DFT results

Ba$_{2}$MgF$_{6}$ (#139), +0.75% (001) biaxial strain
functional: PET-MAD-S 1.6+D3(BJ) (machine-learned potential)
volume: 14.7 Å³ per atom

ScZnCoGa (#216)
functional: DFT-r2SCAN
density of states within about 0.2 eV of the Fermi level: 0.710 states/eV per atom
mean Fermi velocity: 3.502 10⁵ m/s
Drude plasma energy (mean over directions): 4.218 eV
resistivity times mean free path, ρλ (mean over directions): 10.83 10⁻¹⁶ Ω m²

CsAgHfF6 (P312), +2.25% shear strain between [1-100] and [11-20]
functional: DFT-PBEsol
energy relative to the unstrained cell: 0.147 meV/atom
shear stress: 0.099 GPa

TiTaC (#109)
functional: SevenNet-l3i5 (machine-learned potential)
formation energy: -0.64 eV per atom

RbCsAg3AuP2 (Cm)
functional: DFT-PBEsol
formation energy: -0.20 eV per atom

CuIn$_{2}$PSe$_{2}$ (#119)
functional: vdW-DF3-opt1
volume: 24.8 Å³ per atom

Pb$_{2}$FeNbO$_{6}$ (#225)
functional: DFT-PBEsol
remark: not the ground state; doubtful: two programs disagree under PBEsol
spin polarisation near the Fermi level: 1.07 %
largest spin moment on one atom: 3.835 μB
experiment: PbFe0.5Nb0.5O3 (alloy, rhombohedral perovskite, R3): ordered moment = 2.55 μB (polycrystal, for Fe, 4.2 K, neutron diffraction)

Ga$_{3}$Al$_{2}$N$_{5}$ (#119), at a pressure of 6 GPa
functional: DFT-PBEsol
volume: 10.7 Å³ per atom

Ba$_{2}$SrV$_{2}$O$_{8}$ (#166)
functional: DFT-PBEsol
volume: 15.0 Å³ per atom

Ga$_{3}$AlBSb$_{5}$ (#44)
functional: PET-MAD-S 1.6 (machine-learned potential)
shear modulus (Hill average): 36.30 GPa
Young's modulus (Hill average): 89.84 GPa
Poisson's ratio (Hill average): 0.237
Vickers hardness (empirical estimate): 5.481 GPa
longitudinal speed of sound in a polycrystal: 4.444 km/s
transverse speed of sound in a polycrystal: 2.607 km/s

MgIn$_{2}$SnAs$_{4}$ (#121), at a pressure of 1 GPa
functional: PBEsol+D3(BJ)
volume: 26.5 Å³ per atom

YScCS (R3m)
functional: r²SCAN+SOC
formation energy: -1.57 eV per atom

Y2PdCd (P4/mmm)
functional: PET-OMAD-S (machine-learned potential)
bulk modulus: 75 GPa

Mo$_{3}$N (#182)
functional: DFT (LDA)
density of states within about 0.2 eV of the Fermi level: 0.671 states/eV per atom

Ta$_{4}$CuNiAl$_{4}$ (#38)
functional: DFT-r2SCAN
remark: without LO-TO splitting
highest zone-center phonon: 356 cm⁻¹

Mg2CdZnSe3S (Cm)
functional: PET-OMAD-S (machine-learned potential)
shear modulus (Hill average): 16.64 GPa
Young's modulus (Hill average): 45.18 GPa
highest zone-centre vibration of the computed cell: 324.8 cm⁻¹
energy of mixing from Mg2CdZnSe4 and Mg2CdZnS4 in the I-42m structure: 3.380 meV/atom
Poisson's ratio (Hill average): 0.357
longitudinal speed of sound in a polycrystal: 4.245 km/s

ZnNbF$_{6}$ (#149)
functional: MS-PBEl
remark: doubtful: a missing or small moment may come from starting with too little spin, or none
formation energy: -2.52 eV per atom

CaBi2S4 (R-3m)
functional: r²SCAN+rVV10
lattice constant a: 4.021 Å
lattice constant c: 38.03 Å
density: 5.485 g/cm³
mean distance to the nearest neighbour: 2.766 Å

TaNbZnNi (#99)
functional: DFT (LDA)
formation energy: -0.16 eV per atom

AgPbAlTe$_{3}$ (#8)
functional: r²SCAN0
calculated band gap: 2.39 eV

PdNiF$_{6}$ (#148), [0001]–[11-20] shear strain: +0.75%
functional: DFT-HSE06
remark: without LO-TO splitting
highest zone-center phonon: 603 cm⁻¹

SnSiO$_{4}$ (#1)
functional: DFT-PBEsol
mean electronic relative permittivity: 2.519
long-wavelength refractive index (mean over directions): 1.587

TaIr$_{5}$ (#10)
functional: DFT-PBEsol
volume: 14.5 Å³ per atom

Hg$_{3}$STe$_{2}$ (#156)
functional: PET-OMat-S (machine-learned potential)
elastic constant C44: 12.09 GPa
Poisson's ratio (Hill average): 0.340
longitudinal speed of sound in a polycrystal: 2.707 km/s
transverse speed of sound in a polycrystal: 1.332 km/s
elastic Debye temperature: 138.0 K

SrCo$_{2}$O$_{3}$ (#65)
functional: PBEsol+SOC
density of states within about 0.2 eV of the Fermi level: 0.932 states/eV per atom
largest orbital moment on one atom, in size: 0.127 μB

iron disilicide (FeSi$_{2}$) (#225), +3.6% biaxial (001) strain at constant perpendicular cell length
functional: DFT (LDA)
calculated band gap: 0.00 eV
experiment: unstrained FeSi2 (β, Cmce): band gap = 0.89 eV (direct, optical absorption)

Cd$_{4}$S$_{3}$Se (#139), [100] axis strained uniaxially by +1%
functional: DFT-PBEsol
density of states within about 0.2 eV of the Fermi level: 0.173 states/eV per atom
energy relative to the unstrained cell: 0.655 meV/atom
uniaxial stress, positive in tension: 1.023 GPa

Ta$_{3}$C$_{2}$ (#164)
functional: vdW-DF3-opt2
density of states within about 0.2 eV of the Fermi level: 0.558 states/eV per atom

CdZnSeTe (#24)
functional: DFT-r2SCAN
lowest optical phonon at the zone centre (negative if imaginary): 46.05 cm⁻¹

VRu$_{5}$ (#65)
functional: DFT-r2SCAN
volume: 13.5 Å³ per atom

Cu2Ni2AsP (P4mm)
functional: AM05
remark: doubtful: it includes the strain energy of another functional's geometry
formation energy: -0.24 eV per atom

AgAlSiO$_{4}$ (#82)
functional: DFT-PBEsol
volume: 13.4 Å³ per atom